Calculated properties

[LAK on r2SCAN geometries] non-crystalline InGaZnO4 formed by cooling at 270 kelvin per picosecond, Ga atom (bonded to 4 O; 3.82 Å from the defect) at interstitial H (charge +1; as a hydroxyl; nearest metals Zn at 2.5 Å, Zn at 2.5 Å, In at 2.7 Å, Ga at 3.0 Å and Ga at 3.0 Å) (remark: such values missed their lab check; a learned potential made the glass): C_Q(⁷¹Ga) = 8.0 MHz
[r2SCAN meta-GGA] amorphous phase of In-Ga-Zn-O with 10:1:1 cation stoichiometry, Ga atom (bonded to 4 O at 1.82 to 1.89 Å), pristine, quenched model 1 (remark: such values missed their lab check; a learned potential made the glass): C_Q(⁷¹Ga) = -20.7 MHz, asymmetry parameter η of the electric field gradient tensor = 0.15
[LAK on r2SCAN geometries] amorphous phase of In-Ga-Zn-O with 2:1:2 cation stoichiometry, Ga atom (bonded to 4 O; 2.97 Å from the defect) at interstitial H (charge +1; as a hydroxyl; nearest metals Zn at 2.4 Å, Zn at 2.5 Å, In at 2.8 Å, Ga at 3.0 Å and In at 3.1 Å) (remark: such values missed their lab check; a learned potential made the glass): C_Q(⁷¹Ga) = -10.5 MHz
[HSE06 on r2SCAN geometries] amorphous phase of In-Ga-Zn-O with 1:1:2 cation stoichiometry, Ga atom (bonded to 4 O at 1.83 to 1.90 Å), pristine, quenched model 1 (remark: such values missed their lab check; a learned potential made the glass; the sign means little, as η is near 1): C_Q(⁷¹Ga) = 16.3 MHz
[HSE06 on r2SCAN geometries] amorphous Ga2O3 (a-Ga2O3), Ga atom (neighbours O at 1.89, 1.91, 2.03 and 2.06 Å; H at 1.52 Å; nearest metal Ga at 2.84 Å; 1.52 Å from the defect) at an O vacancy holding one H (charge -1; as H on metal; the missing O was bonded to 3 Ga; nearest metals Ga at 1.6 Å, Ga at 1.6 Å, Ga at 2.1 Å, Ga at 3.3 Å and Ga at 3.4 Å) (remark: such values missed their lab check; a learned potential made the glass; metals trap two of the electrons, and in HSE06 such forms are almost never as stable as charge +1): C_Q(⁷¹Ga) = -37.6 MHz, asymmetry parameter η of the electric field gradient tensor = 0.19
[HSE06 on r2SCAN geometries] amorphous In-Ga-Zn oxide (In:Ga:Zn = 1:3:2), Ga atom (bonded to 5 O; to 4 O without the defect; 3.84 Å from the defect) at an O vacancy holding one H (charge -1; as H on metal; the missing O was bonded to 1 In, 1 Ga and 1 Zn; nearest metals Zn at 1.8 Å, In at 2.3 Å, Ga at 2.8 Å, Zn at 3.2 Å and Ga at 3.5 Å) (remark: such values missed their lab check; a learned potential made the glass; metals trap two of the electrons, and in HSE06 such forms are almost never as stable as charge +1; includes a lasting rearrangement of the glass): C_Q(⁷¹Ga) = -15.7 MHz
[r2SCAN with semicore states] a-InGaO (In:Ga = 1:1), Ga atom (bonded to 4 O at 1.81 to 1.89 Å) (the higher in coupling of 2 such), pristine, quenched model 2 (remark: such values missed their lab check; a learned potential made the glass): C_Q(⁷¹Ga) = 23.2 MHz
[r2SCAN meta-GGA] amorphous In-Ga-Zn oxide (In:Ga:Zn = 4:2:3), Ga atom (with a share of the trapped electrons; neighbours O at 1.89, 1.91 and 1.91 Å; nearest metal Zn at 2.71 Å; 1.69 Å from the defect) at an O vacancy (charge 0; the missing O was bonded to 1 In, 1 Ga and 2 Zn; nearest metals Ga at 1.7 Å, Zn at 1.9 Å, Zn at 2.0 Å, In at 2.9 Å and Ga at 3.2 Å) (remark: such values missed their lab check; a learned potential made the glass): C_Q(⁷¹Ga) = -12.0 MHz, asymmetry parameter η of the electric field gradient tensor = 0.82